Simulation summary

## triclinic B2Ge2O5 (P1)
DFT (r2SCAN) results
remark: without LO-TO splitting
maximum zone-center phonon frequency (no LO-TO splitting): 1367 cm-1

## tetragonal As2LaPd2 (I4/mmm)
DFT (r2SCAN) results
remark: without LO-TO splitting
maximum zone-center phonon frequency (no LO-TO splitting): 232 cm-1

## rhombohedral gallium selenate (Ga2(SeO4)3) (R-3)
DFT (r2SCAN) results
remark: without LO-TO splitting
maximum zone-center phonon frequency (no LO-TO splitting): 997 cm-1

## tetragonal Ag2O2Sr (I4_1/amd)
DFT (r2SCAN) results
remark: without LO-TO splitting
maximum zone-center phonon frequency (no LO-TO splitting): 538 cm-1

## cubic Au3Ho3Sb4 (I-43d)
DFT (r2SCAN) results
remark: without LO-TO splitting
maximum zone-center phonon frequency (no LO-TO splitting): 176 cm-1

## chiolite-type F14Fe3Na5 (P4/mnc)
r²SCAN+U results
remark: has imaginary modes; without LO-TO splitting
maximum zone-center phonon frequency (no LO-TO splitting): 604 cm-1

## AlNbO4 (Pnc2)
DFT (r2SCAN) results
remark: without LO-TO splitting
maximum zone-center phonon frequency (no LO-TO splitting): 883 cm-1

## orthorhombic BaCr2S3 (Cmcm)
DFT (r2SCAN) results
remark: without LO-TO splitting
maximum zone-center phonon frequency (no LO-TO splitting): 400 cm-1

## orthorhombic CGaHf3 (Cmcm)
DFT (r2SCAN) results
remark: without LO-TO splitting
maximum zone-center phonon frequency (no LO-TO splitting): 597 cm-1

## orthorhombic Br3K2Tl (Immm)
r²SCAN+rVV10 results
remark: without LO-TO splitting
maximum zone-center phonon frequency (no LO-TO splitting): 131 cm-1

## ZrCoAs (F-43m)
DFT (r2SCAN) results
remark: without LO-TO splitting
maximum zone-center phonon frequency (no LO-TO splitting): 252 cm-1

## HfFeSi (Pnma)
DFT (r2SCAN) results
remark: without LO-TO splitting
maximum zone-center phonon frequency (no LO-TO splitting): 393 cm-1

## Sr3Mn2FeO9 (P-3m1)
r²SCAN+U results
remark: without LO-TO splitting
maximum zone-center phonon frequency (no LO-TO splitting): 687 cm-1

## orthorhombic Ca5Sb2Te2 (Cmce)
r²SCAN+rVV10 results
remark: without LO-TO splitting
maximum zone-center phonon frequency (no LO-TO splitting): 232 cm-1

## orthorhombic Cu3Se2TaTe2 (Cmm2)
r²SCAN+rVV10 results
remark: without LO-TO splitting
maximum zone-center phonon frequency (no LO-TO splitting): 275 cm-1

## Sr3CaF8 (I4/mmm)
DFT (r2SCAN) results
remark: without LO-TO splitting
maximum zone-center phonon frequency (no LO-TO splitting): 366 cm-1